Calculated properties

Compound, System, Method, Remark, Result
pre-reaction complex of the gas-phase reaction Si(CH3)3(OCH3) + Si(OH)(OSiH3)3 → Si(OH)(CH3)3 + Si(OCH3)(OSiH3)3, singlet; second reactant: a molecular model of a lone silanol; surface modeled: silica, ωB97X-D3(BJ), -, entropy relative to the separated reactants at 298 K and 1 bar -195.1 J/(mol K); Hirshfeld partial charge summed over the first reactant's atoms 0.12 e
the reactant complex of the gas-phase oxidative addition RhCl(PF3) + N2H4 → Rh(NH2)2Cl(PF3), triplet, ωB97X-D3(BJ), -, entropy relative to the separated reactants at 298 K and 1 bar -146.9 J/(mol K); Hirshfeld partial charge summed over the first reactant's atoms -0.17 e; total spin population on the atoms of the first reactant 1.89
pre-reaction complex of the gas-phase addition MoO2Br2 + H2O → MoO(OH)2Br2, singlet, ωB97X-D3(BJ), -, entropy relative to the separated reactants at 298 K and 1 bar -134.8 J/(mol K); Hirshfeld partial charge summed over the first reactant's atoms -0.14 e
reactant complex of the gas-phase reaction Mo(CO)5 + cyclo[NHSiH2NHSiH2] → MoH(cyclo[NSiH2NHSiH2])(CO)5, singlet; second reactant: a molecular model of a silazane ring of two Si; surface modeled: silicon nitride, ωB97X-D3(BJ), a structure keeps a stray imaginary mode, entropy relative to the separated reactants at 298 K and 1 bar -172.4 J/(mol K)
product complex of the gas-phase reaction Hf(N(CH3)2)3Cp + cyclo[NHSiH2NHSiH2] → Hf(cyclo[NSiH2NHSiH2])(N(CH3)2)2Cp + HN(CH3)2, singlet; second reactant: a molecular model of a silazane ring of two Si; surface modeled: silicon nitride, ωB97X-D3(BJ), a structure keeps a stray imaginary mode, entropy relative to the separated reactants at 298 K and 1 bar -227.6 J/(mol K)
reactant complex for WCl5 + SiH(OSiH3)3 → W(Si(OSiH3)3)Cl4 + HCl in the gas phase, doublet; second reactant: a molecular model of a hydride; surface modeled: silica, ωB97X-D3(BJ), -, entropy relative to the separated reactants at 298 K and 1 bar -199.2 J/(mol K); W–O distance for the extra bond between the two reactants 2.22 Å; MBO of the extra W–O bond between the two reactants 0.31; Hirshfeld partial charge summed over the first reactant's atoms -0.04 e; total spin population on the atoms of the first reactant 0.97
an intermediate of the gas-phase insertion SiHCl3 + SiH2 → SiH3SiCl3, "singlet, with both the old and the new bonds", ωB97X-D3(BJ), -, entropy relative to the separated reactants at 298 K and 1 bar -166.6 J/(mol K); d(Si–H) of the shorter extra bond linking the two reactants 1.90 Å; Si–H Mayer bond order (shorter extra bond linking the reactants) 0.26; silicon–hydrogen interatomic distance (longer additional reactant–reactant bond) 1.91 Å; Mayer bond order of the longer additional Si-H bond between the two reactants 0.26; Hirshfeld partial charge summed over the first reactant's atoms -0.10 e
precursor complex in the gas-phase ligand metathesis of MoO2Cl2 with Al(C2H5)3 giving MoO2(C2H5)Cl and Al(C2H5)2Cl, singlet, ωB97X-D3(BJ), -, entropy relative to the separated reactants at 298 K and 1 bar -177.5 J/(mol K); O–Al distance for the extra bond between the two reactants 2.06 Å; MBO of the extra O–Al bond between the two reactants 0.31; Hirshfeld partial charge summed over the first reactant's atoms 0.23 e
"reaction intermediate of MoO2I2 + BH3 → MoH(O)2I + BH2I (ligand exchange, gas phase)", "singlet, whose only reacting bonds are the old Mo-I and the new Mo-H, off the path", ωB97X-D3(BJ), -, entropy relative to the separated reactants at 298 K and 1 bar -129.0 J/(mol K); O–B distance for the extra bond between the two reactants 1.35 Å; MBO of the extra O–B bond between the two reactants 1.11; Hirshfeld partial charge summed over the first reactant's atoms -0.06 e
the reactant complex of the gas-phase ligand exchange MoCl4 + Zn(C2H5)2 → Mo(C2H5)Cl3 + Zn(C2H5)Cl, triplet, ωB97X-D3(BJ), -, entropy relative to the separated reactants at 298 K and 1 bar -172.5 J/(mol K); Mo–Zn distance for the extra bond between the two reactants 2.76 Å; MBO of the extra Mo–Zn bond between the two reactants 0.16; Cl–Zn distance for the extra bond between the two reactants 2.71 Å; MBO of the extra Cl–Zn bond between the two reactants 0.16; Hirshfeld partial charge summed over the first reactant's atoms -0.07 e
"reaction intermediate of MoF6 + Al(CH3)2Cl → MoClF5 + Al(CH3)2F (ligand exchange, gas phase)", "singlet, with both the old and the new bonds", ωB97X-D3(BJ), -, entropy relative to the separated reactants at 298 K and 1 bar -173.0 J/(mol K); Hirshfeld partial charge summed over the first reactant's atoms -0.01 e
gas-phase adduct of SnCl4 with N2H4 preceding protonolysis to Sn(NH2NH)Cl3 and HCl, singlet, ωB97X-D3(BJ), -, entropy relative to the separated reactants at 298 K and 1 bar -152.2 J/(mol K); Hirshfeld partial charge summed over the first reactant's atoms -0.26 e